DFT results

r2SCAN+rVV10 predicts that Ba3PS (P21/m) has an elastic stiffness C46 of 1.9 GPa.
r2SCAN+U gives Ba₃Fe₂ZrO₈ (P3̄m1) an elastic stiffness C11 of 167 GPa, an elastic stiffness C12 of 62.9 GPa, an elastic stiffness C13 of 56.1 GPa, an elastic stiffness C33 of 225 GPa, an elastic stiffness C44 of 35.0 GPa and an elastic stiffness C14 of -3.7 GPa.
DFT-r2SCAN gives YMg₂Au₄Zn (R3̄m) an elastic stiffness C11 of 154 GPa, an elastic stiffness C12 of 62.6 GPa, an elastic stiffness C13 of 76.0 GPa, an elastic stiffness C33 of 104 GPa, an elastic stiffness C44 of 18.6 GPa and an elastic stiffness C14 of -13.0 GPa.
DFT-r2SCAN predicts that CuCdVO₄ (Cmcm) has an elastic stiffness C44 of 22.0 GPa, an elastic stiffness C55 of 36.8 GPa and an elastic stiffness C66 of 23.1 GPa.